a Si dangling bond (backed by one Ge, one O and one Si) near the interface of HfO2/SiO2 on Si0.5Ge0.5(001) strained to Si, 0.7 Å into the Si0.5Ge0.5 from interface 1, the upper (001) face of Si0.5Ge0.5 against SiO2, total charge +1, reaction: Si-H + H in a bond of the channel → bare Si + H2 by r2SCAN + transition-state theory with a kT/h prefactor (remark: one path at one site in one model; the same calculation in HSE06 missed its lab check) → log10 of the forward rate constant (s⁻¹) from the ZPE-corrected barrier at 125 °C 4.1, log10 of the forward rate constant (s⁻¹) from the ZPE-corrected barrier at 400 °C 7.9, decadic logarithm of the ZPVE-corrected rate constant of the reverse reaction in s⁻¹ at 125 °C 3.9, decadic logarithm of the ZPVE-corrected rate constant of the reverse reaction in s⁻¹ at 400 °C 7.8
silicon dangling bond back-bonded to three oxygen atoms near the interface of SiO2 with Si0.75Ge0.25(110) coherently strained to Si, 4.3 Å into the amorphous SiO2 from interface 2, total charge 0, reaction: Si-Cl + H2O → Si-OH + HCl by RPBE + transition-state theory with a kT/h prefactor (remark: one path at one site in one model; an end point may not be fully relaxed; not checked against measurements) → log10 of the forward rate constant (s⁻¹) from the ZPE-corrected barrier at 125 °C -2.0, log10 of the forward rate constant (s⁻¹) from the ZPE-corrected barrier at 400 °C 4.3, decadic logarithm of the ZPVE-corrected rate constant of the reverse reaction in s⁻¹ at 125 °C 6.2, decadic logarithm of the ZPVE-corrected rate constant of the reverse reaction in s⁻¹ at 400 °C 9.2
SiO2/Si(001), Si dangling bond (backed by three Si, a centre of the Pb family) near the interface, 0.9 Å into the Si from interface 1, total charge 0, reaction: Si-Cl + H2O → Si-OH + HCl by r2SCAN+rVV10 + transition-state theory with a kT/h prefactor (remark: one path at one site in one model; not checked against measurements) → log10 of the forward rate constant (s⁻¹) from the ZPE-corrected barrier at 125 °C -4.8, log10 of the forward rate constant (s⁻¹) from the ZPE-corrected barrier at 400 °C 2.6
intact Ga-O bond near the interface of amorphous SiO2 on (-201) β-Ga2O3, 0.0 Å into the β-Ga2O3 from interface 1, total charge 0, reaction: Ga-O + H2O → Ga-OH + H-O by HISS + transition-state theory with a kT/h prefactor (remark: one path at one site in one model; the bonds that change differ from those named; not checked against measurements) → log10 of the forward rate constant (s⁻¹) from the ZPE-corrected barrier at 125 °C 10.5, log10 of the forward rate constant (s⁻¹) from the ZPE-corrected barrier at 400 °C 11.7, decadic logarithm of the ZPVE-corrected rate constant of the reverse reaction in s⁻¹ at 125 °C 2.6, decadic logarithm of the ZPVE-corrected rate constant of the reverse reaction in s⁻¹ at 400 °C 7.0
•C≡Si_3 centre near the polar-face 4H-SiC/SiO2 interface, 0.8 Å into the 4H-SiC from interface 2, the C face, (000-1), of 4H-SiC against SiO2, total charge 0, reaction: C-H → bare C + H on a nearby anion by HISS + transition-state theory with a kT/h prefactor (remark: one path at one site in one model; the same calculation in HSE06 missed its lab check) → log10 of the forward rate constant (s⁻¹) from the ZPE-corrected barrier at 125 °C -21.7, log10 of the forward rate constant (s⁻¹) from the ZPE-corrected barrier at 400 °C -7.3
N dangling bond bonded to two Si, close to the interface of Si3N4 on polar Al0.25Ga0.75N faces, 2.4 Å into the amorphous Si3N4 from interface 2, the N face, (000-1), of Al0.25Ga0.75N against Si3N4, total charge 0, reaction: N-H + H′2 → N-H′ + HH′ by RPBE + transition-state theory with a kT/h prefactor (remark: one path at one site in one model; an end point may not be fully relaxed; more than one step, with one saddle converged; not checked against measurements) → log10 of the forward rate constant (s⁻¹) from the ZPE-corrected barrier at 125 °C -1.3, log10 of the forward rate constant (s⁻¹) from the ZPE-corrected barrier at 400 °C 4.7
regular Si-O bond near the interface of HfO2/nitrided SiO2 on Si(001), 1.4 Å into the amorphous SiO2 from interface 2, the first interface of SiO2 with HfO2, total charge 0, reaction: Si-O + H2O → Si-OH + H-O by r2SCAN+rVV10 + transition-state theory with a kT/h prefactor (remark: one path at one site in one model; the reactants have a lower arrangement; not checked against measurements) → log10 of the forward rate constant (s⁻¹) from the ZPE-corrected barrier at 125 °C -0.3, log10 of the forward rate constant (s⁻¹) from the ZPE-corrected barrier at 400 °C 5.3
Ge dangling bond with two Ge and one Si back-bond near the SiO2/Si0.25Ge0.75(001) interface, the Si0.25Ge0.75 relaxed, 0.5 Å into the Si0.25Ge0.75 from interface 2, total charge 0, reaction: Ge• + NH3 → Ge-NH2 + H by r2SCAN + transition-state theory with a kT/h prefactor (remark: one path at one site in one model; the bonds that change differ from those named; the released atom ends up bonded, not free; the reactants have a lower arrangement; not checked against measurements) → log10 of the forward rate constant (s⁻¹) from the ZPE-corrected barrier at 125 °C 3.3, log10 of the forward rate constant (s⁻¹) from the ZPE-corrected barrier at 400 °C 7.4